Calculated properties

Formula, Symmetry, Method, Result
ordered Na₀.₇₅Li₀.₂₅F, Cmmm, DFT-r2SCAN, enthalpy of formation -3.0 eV/atom
Al₂HgS₄, I4̄, DFT-HSE06, theoretical energy band gap 3.1 eV
La₃NSe₃, C2/m, r2SCAN+rVV10, 5d orbital population per La atom (occupied states) 1.6; VBM-referenced center of mass of the occupied La 5d partial DOS -2.39 eV; 4f orbital population per La atom (occupied states) 0.2; VBM-referenced center of mass of the occupied La 4f partial DOS -1.53 eV; 2p orbital population per N atom (occupied states) 3.8; VBM-referenced center of mass of the occupied N 2p partial DOS -1.86 eV
Ga₅Pt₂Sr, Immm, DFT-r2SCAN, theoretical energy band gap 0.0 eV
SrCeAs₂O₈, I4̄, DFT-r2SCAN, volume per atom 13 A^3/atom
IrIn₂O₆, Pnnm, DFT-r2SCAN, net magnetic moment μ 0.0 μB/atom
CrSr₂F₈, C2/m, r2SCAN+U, shortest Cr–F distance 1.78 Å; shortest Sr–F distance 2.39 Å
Pd₄MnTe, C2/m, DFT-r2SCAN, average QTAIM charge of Mn 0.95 e; average QTAIM charge of Pd -0.29 e; average QTAIM charge of Te 0.21 e
InRh₂Nd₂, P4/mbm, DFT-r2SCAN, stiffness coefficient c11 123 GPa; stiffness coefficient c12 78.6 GPa; stiffness coefficient c13 80.8 GPa; stiffness coefficient c33 122 GPa; stiffness coefficient c44 41.5 GPa; stiffness coefficient c66 29.2 GPa
La₂NIBr₂, C2/m, r2SCAN+rVV10 shifted to the HSE06 gap, refractive index in the long-wavelength limit 2.17; optical permittivity ε_opt 4.71; optical constant n at 589 nm 2.27; long-wavelength refractive-index anisotropy 0.056; birefringence (λ = 589 nm) 0.072; Abbe no. 15
Sn₅CaTe₆, C2/m, r2SCAN+rVV10, mean Bader basin volume V_Bader of Ca 15.0 Å3; mean Bader basin volume V_Bader of Sn 25.8 Å3; mean Bader basin volume V_Bader of Te 39.9 Å3
HgCu₂O, I4₁/amd, DFT-HSE06, theoretical direct band gap 1.60 eV; theoretical electronic band gap E_g with SOC included 1.51 eV; theoretical SOC-corrected minimum direct gap 1.51 eV
YCeRb₂S₄, P2/m, r2SCAN+rVV10, net magnetic moment μ 0.1 μB/atom
HoCuS2, Pnma, DFT-r2SCAN, valence-band separation E_v1 − E_v2 0.01 eV
Bi₂YRb₃S₆, C2/m, r2SCAN+rVV10, 4p orbital population per Rb atom (occupied states) 6.0; VBM-referenced center of mass of the occupied Rb 4p partial DOS -10.43 eV; 4d orbital population per Y atom (occupied states) 1.7; 6s orbital population per Bi atom (occupied states) 2.0; VBM-referenced center of mass of the occupied Bi 6s partial DOS -9.50 eV; 6p orbital population per Bi atom (occupied states) 2.1
NbCuGaAl, Pmmm, DFT-r2SCAN, interband ε_2 averaged over 800–2500 nm 13
CaNiAg, Imma, DFT-r2SCAN, 3d orbital population per Ni atom (occupied states) 9.1; barycentre of the filled part of the Ni 3d band referenced to the Fermi energy -1.29 eV; 4d orbital population per Ag atom (occupied states) 9.8; barycentre of the filled part of the Ag 4d band referenced to the Fermi energy -5.33 eV
orthorhombic barium germanate, -, r2SCAN shifted to the HSE06 gap, "energy at which direct absorption first reaches 1 per micrometre 5.62 eV; theoretical optical absorption onset relative to E_g 0.13 eV; energy at which direct absorption first reaches 10 per micrometre 6.40 eV; linear absorption coefficient (direct transitions, 589 nm) 0.00 per μm; ideal solar conversion efficiency of a 0.5 micron thick PV cell without phonon-assisted absorption 0.0 %"
M-neodymium tantalate, -, DFT-r2SCAN, "hole effective mass m_h* at 2° from the (001) normal 1.1 m_e; hole effective mass at 2° from the a axis 3.0 m_e; m*_h,b 5.8 m_e"
SnPuKTe₃, P2₁/m, r2SCAN+rVV10, modulus of the Pu atomic spin moment with SO coupling 4.78 μB; total spin moment (SOC included) 4.87 μB per formula unit
PuAgLi₂Cl₈, P1̄, r2SCAN+rVV10, electron band mass 6.10 m_e
In₂AgTe₄, I4̄, r2SCAN+rVV10, Ag 4d partial density of states at the Fermi level per eV per Ag atom 0.34; In 5s partial density of states at the Fermi level per eV per In atom 0.014; In 5p partial density of states at the Fermi level per eV per In atom 0.082; Te 5s partial density of states at the Fermi level per eV per Te atom 0.014; Te 5p partial density of states at the Fermi level per eV per Te atom 0.90
PuPbCl₆, R3̄, DFT-HSE06, theoretical energy band gap 2.1 eV
MoNaFr₂Br₆, Fm3̄m, r2SCAN+U+rVV10, shortest Mo–Br distance 2.62 Å; shortest Na–Br distance 2.88 Å; shortest Fr–Br distance 3.89 Å